Computed values

DFT-r2SCAN gives HgBe31Te32 (space group P-43m, #215) a magnetic moment per atom of 0.00 μB/atom. DFT-r2SCAN gives KLaTh2Te4 (space group R-3m, #166) a magnetic moment per atom of 0.00 μB/atom. DFT-r2SCAN gives Sc2Se2S (space group Fddd, #70) a magnetic moment per atom of 0.00 μB/atom. r2SCAN+rVV10 gives AgTa2S4 (space group P63/mmc, #194) a magnetic moment per atom of 0.00 μB/atom. DFT-r2SCAN gives SrCaTiO4 (space group Pbcm, #57) a magnetic moment per atom of 0.00 μB/atom. DFT-r2SCAN gives Zr30NiIn4CBi18 (space group P31m) a magnetic moment per atom of 0.00 μB/atom. r2SCAN+rVV10 predicts that Mg8Al11Sn8As27 (space group I-4, #82) has a magnetic moment per atom of 0.00 μB/atom. DFT-r2SCAN gives NaRhSi (space group Pnma) a magnetic moment per atom of 0.00 μB/atom. r2SCAN+rVV10 gives Li3SbTe4 (space group I-42m) a magnetic moment per atom of 0.00 μB/atom. DFT-HSE06 gives Ba16HgPt7O24 (space group Cmmm, #65) a magnetic moment per atom of 0.00 μB/atom. DFT-r2SCAN gives K6BaTh6F30 (space group R-3, #148) a magnetic moment per atom of 0.00 μB/atom. r2SCAN+rVV10 gives Bi2Se3 (space group Cmcm) a magnetic moment per atom of 0.00 μB/atom. DFT-r2SCAN predicts that LiZn3InS5 (space group P1, #1) has a magnetic moment per atom of 0.00 μB/atom. DFT-r2SCAN predicts that MgSc6C2O6 (space group Fm-3m, #225) has a magnetic moment per atom of 0.00 μB/atom. DFT-r2SCAN gives Ba3SiTe5 (space group I4/mcm, #140) a magnetic moment per atom of 0.00 μB/atom. DFT-HSE06 gives LuZnGaO4 (space group P2/m, #10) a magnetic moment per atom of 0.00 μB/atom. DFT-r2SCAN predicts that CrRu15AlGe15 (space group R3, #146) (remark: the magnetic order is undecided) has a magnetic moment per atom of 0.09 μB/atom. DFT-r2SCAN gives Ti5Re3OsPd (space group P4mm, #99) a magnetic moment per atom of 0.00 μB/atom. DFT-r2SCAN gives Lu9V6C14 (space group C2/m) a magnetic moment per atom of 0.00 μB/atom. r2SCANh gives BeGa23Nb5PO48 (space group Cm) (remark: the magnetic order is undecided) a magnetic moment per atom of 0.01 μB/atom. r2SCAN+rVV10 gives K4Hg3MoS8 (space group P2, #3) a magnetic moment per atom of 0.00 μB/atom. HSE06+D3 predicts that P2O3 (space group P21) has a magnetic moment per atom of 0.00 μB/atom. r2SCAN+rVV10 gives La6Si2O3N6 (space group P-1, #2) a magnetic moment per atom of 0.00 μB/atom. DFT-r2SCAN predicts that Cs2Zr11Al3Bi2 (space group I4/mmm) has a magnetic moment per atom of 0.00 μB/atom. r2SCAN+rVV10 gives Cs2V3Sn2Sb3 (space group R-3m, #166) a magnetic moment per atom of 0.01 μB/atom. r2SCAN+U+rVV10 predicts that CuO (space group P42/mmc, #131) has a magnetic moment per atom of 0.00 μB/atom. DFT-r2SCAN predicts that Nb3Bi (space group Pm-3n, #223) has a magnetic moment per atom of 0.00 μB/atom. DFT-r2SCAN gives Ni2IrGe3 (space group Cmmm, #65) a magnetic moment per atom of 0.00 μB/atom. r2SCAN+rVV10 gives Cs3Gd2I9 (space group P63/mmc, #194) (remark: the magnetic order is undecided) a magnetic moment per atom of 0.00 μB/atom. DFT-r2SCAN gives Cs2Zr7Ta2C6Bi4 (space group R-3, #148) (remark: the magnetic order is undecided) a magnetic moment per atom of 0.04 μB/atom. DFT-r2SCAN predicts that Na6WN4 (space group P42/nmc, #137) has a magnetic moment per atom of 0.00 μB/atom. r2SCAN+rVV10 predicts that Ca2ZnSn2O7 (space group Cmc21, #36) has a magnetic moment per atom of 0.00 μB/atom.